Calculated properties

Compound  Symmetry  Functional  States at the Fermi level [per eV per atom]
YbPdAl  Pnma, orthorhombic  r²SCAN  0.91
Mg3In4Sn  C2/m, monoclinic  r²SCAN  0.39
A15 Zr3Sn  -  r²SCAN  1.00
LaNi3B  Imma, orthorhombic  r²SCAN  0.52
ZrRuRhIn  F-43m  r²SCAN  0.091
YMg2Pd9  R-3m, rhombohedral  r²SCAN  0.75
SrMgPd2Si2  P-3m1, trigonal  r²SCAN  0.39
Sc4Ni3  C2/m, monoclinic  r²SCAN  0.63